r2SCAN meta-GGA gives AlNdB$_4$ in Cmmm an average volume per atom of 10.9 A^3/atom. r²SCAN+rVV10 gives TaHS2 in P-62c an average volume per atom of 15.8 A^3/atom.